Computed values

crystal, system, theory, shortest adsorbate–surface Mo–Pt distance [Å]
adsorbed MoCl5 on bare Pt(111), "coverage 0.94 per nm², intact", rev-vdW-DF2, 2.46